Calculated properties

Q: What does PET-MAD, by classical dynamics give for zinc beryllium telluride (Zn3BeTe4) in I-42m (temperature: 1200)?
A: The mean linear thermal expansion coefficient from 300 to 1200 K by molecular dynamics with a universal interatomic potential is 12.3 10⁻⁶/K.